formula, space group, functional, computed absolute deviation of the optical gap from 3.1 eV [eV]
CsH, Cmcm, derived from G0W0 with the Bethe-Salpeter equation (from r²SCAN), 1.04